First-principles data

r2SCAN+rVV10 with HSE06 band edges gives a Ta<sub>2</sub>N(10-10) contact on CdF<sub>2</sub>(110) (remark: this method failed a lab check: a barrier's change between two metals on one substrate) an electron injection barrier of 0.0671 eV and a hole injection barrier of 5.16 eV.
r2SCAN+rVV10 predicts that the Ta(110)/Hf(0001) interface has a work of separation per unit area of 4.41 J/m², a shortest nearest-neighbour distance across the interface of 2.77 angstrom and a contact potential V<sub>c</sub> of 0.429 eV.
r2SCAN+rVV10 predicts that the CuScS<sub>2</sub>(11-20)/BaZnO<sub>2</sub>(10-10) interface has a work of separation per unit area of 2.10 J/m², a shortest nearest-neighbour distance across the interface of 1.91 angstrom and an interfacial dipole shift of 0.849 eV.
HSE06 with spin-orbit coupling where it matters, at 300 K gives BaCd2P2 [P-3m1] a hole density-of-states effective mass (HSE06) of 0.49 mₑ.
r2SCAN+rVV10 with HSE06 band edges gives the AgCl(100)/CuScO<sub>2</sub>(11-20) heterointerface a valence band step from the substrate to the film of -0.778 eV and a conduction band step from the substrate to the film of -2.07 eV.
r2SCAN meta-GGA gives K in Cu at 750 K a grain boundary segregation free energy of -1.81 eV, an E<sub>seg</sub> at the most stable site of -1.99 eV and a volume increase per atom of solute in solid solution of 16.7 Å^3.
r2SCAN+rVV10 gives Pnnm Ti2Se(100) on F-43m BeS(110) a shortest nearest-neighbour distance across the interface of 2.19 angstrom and an interfacial dipole shift of -0.667 eV.
r2SCAN meta-GGA predicts that GaW<sub>2</sub>HfC<sub>2</sub> [P6<sub>3</sub>/mmc, hexagonal] has a ΔE<sub>f</sub> of -0.35 eV per atom.
r2SCAN+rVV10 predicts that I41md NbP(103) on R-3c InF3(10-14), fit 2 has a shortest nearest-neighbour distance across the interface of 2.10 angstrom and an interfacial dipole shift of -0.858 eV.
r2SCAN+rVV10 with HSE06 band edges gives Fm-3m K2O(111) on I41/amd BaCu2O2(100) a valence band step from the substrate to the film of 0.0740 eV and a conduction band step from the substrate to the film of 0.705 eV.
r2SCAN+rVV10 gives the GaF<sub>3</sub>(01-12)/InTaO<sub>4</sub>(010) interface a work of separation per unit area of 1.12 J/m², a shortest nearest-neighbour distance across the interface of 1.96 angstrom and an interfacial dipole shift of 2.64 eV.
r2SCAN+rVV10 with HSE06 band edges gives P-3m1 Sc2C(0001) on Fm-3m CaO(100) (remark: this method failed a lab check: a barrier's change between two metals on one substrate) an electron injection barrier of 0.861 eV and a hole injection barrier of 4.45 eV.
r2SCAN+rVV10 predicts that the Ni(111)/rhombohedral Ga<sub>2</sub>O<sub>3</sub>(0001) interface (remark: this method failed a lab check: work of separation) has a work of separation per unit area of 1.43 J/m².
r2SCAN+rVV10 predicts that the Ir(111)/HgIn(01-12) interface has a work of separation per unit area of 3.05 J/m², a shortest nearest-neighbour distance across the interface of 2.71 angstrom and a contact potential V<sub>c</sub> of 1.52 eV.
r2SCAN+rVV10 with HSE06 band edges predicts that a hexagonal C(0001) contact on InF<sub>3</sub>(01-12), lattice match 2 (remark: this method failed a lab check: a barrier's change between two metals on one substrate) has an electron injection barrier of 0.179 eV and a hole injection barrier of 6.26 eV.
r2SCAN+rVV10 with HSE06 band edges predicts that Pnma Mg2SiO4(101) on R-3m B6As(0001), fit 2 has a valence band step from the substrate to the film of -2.78 eV and a conduction band step from the substrate to the film of 0.614 eV.
HSE06 + spin-orbit coupling gives Si0.09375Ge0.90625/Si0.40625Ge0.59375 on Si0.375Ge0.625(001) a conduction band step from the first layer to the second layer of -0.185 eV, a valence band step from the second layer to the first layer of 0.315 eV, a calculated band gap of the first layer of 0.802 eV and a calculated band gap of the second layer of 0.931 eV.
r2SCAN+rVV10 with HSE06 band edges gives Fm-3m Au(111) on R-3 CaSnF6(11-20), fit 2 (remark: this method failed a lab check: a barrier's change between two metals on one substrate) an electron injection barrier of 1.90 eV and a hole injection barrier of 6.07 eV.
dielectric-dependent PBE0 predicts that amorphous Al0.6P0.4O1.9 on GaN (remark: a learned potential made the glass) has a calculated energy gap of the insulator of 8.62 eV.
r2SCAN meta-GGA gives SrSi4N6 [Cm] an average volume per atom of 11.8 Å³/atom.
r2SCAN+rVV10 with HSE06 band edges predicts that P-3m1 CaI2(0001) on P-4m2 Si3Ge(110) [diamond structure (100)] has a valence band step from the substrate to the film of -2.43 eV and a conduction band step from the substrate to the film of 1.03 eV.
r2SCAN with HSE06 band edges gives ZnS(001) with an Yb<sub>3</sub>Si<sub>5</sub> overlayer (remark: this method failed a lab check: a barrier's change between two contacts on one III–V crystal; this method failed a lab check: a barrier's change between two nitrides or other such compounds on Si or Ge) an electron injection barrier of 0.523 eV and a hole injection barrier of 2.84 eV.
r2SCAN+rVV10 predicts that Hg7CdGa16O32 [P-43m] has a net magnetic moment μ of 0.00 μ_B/atom.
r2SCAN+rVV10 with HSE06 band edges gives the SrSe(100)/PbTe(100) heterointerface, lattice match 2 a valence band step from the substrate to the film of -0.889 eV and a conduction band step from the substrate to the film of 1.67 eV.
r2SCAN with HSE06 band edges gives Ge(111) with a Sr overlayer (remark: this method failed a lab check: a barrier's change between two nitrides or other such compounds on Si or Ge) an electron injection barrier of 0.648 eV and a hole injection barrier of 0.00486 eV.
r2SCAN+rVV10 predicts that the hexagonal CdS(10-10)/RbLuS<sub>2</sub>(10-14) interface, lattice match 3 has a work of separation per unit area of 0.553 J/m², a shortest nearest-neighbour distance across the interface of 2.55 angstrom and an interfacial dipole shift of 1.19 eV.
r2SCAN+rVV10 gives F-43m CdS(110) on Fdd2 Ba3P4(110) a work of separation per unit area of 0.672 J/m², a shortest nearest-neighbour distance across the interface of 2.50 angstrom and an interfacial dipole shift of 1.38 eV.
r2SCAN meta-GGA predicts that Sn<sub>3</sub>Zn<sub>3</sub>Hg<sub>4</sub>Tl<sub>2</sub>O<sub>16</sub> [P2, monoclinic] has a mass per unit volume of 8.76 g/cm^3, an energy relative to competing phases of 49 meV/atom and a cohesive energy per atom of 3.47 eV per atom.
r2SCAN+rVV10 gives Fm-3m Al(111) on R-3m Tl2O(0001) a shortest nearest-neighbour distance across the interface of 3.05 angstrom and an interfacial dipole shift of 0.0296 eV.
HSE06 + spin-orbit coupling predicts that InAs/In0.5Al0.5As0.875Sb0.125 on InAs0.75P0.25(001) has a conduction band step from the first layer to the second layer of 0.618 eV, a valence band step from the second layer to the first layer of 0.0806 eV, a calculated band gap of the first layer of 0.308 eV and a calculated band gap of the second layer of 1.01 eV.
r2SCAN+rVV10 with HSE06 band edges gives the SrSi<sub>6</sub>N<sub>8</sub>(010)/trigonal SiO<sub>2</sub>(10-10) heterointerface a valence band step from the substrate to the film of 2.18 eV and a conduction band step from the substrate to the film of -1.24 eV.
r2SCAN+rVV10 gives P41212 SiO2(001) on P4/nmm Ba2OTe(001), fit 2 a work of separation per unit area of 0.519 J/m², a shortest nearest-neighbour distance across the interface of 2.50 angstrom and an interfacial dipole shift of 1.62 eV.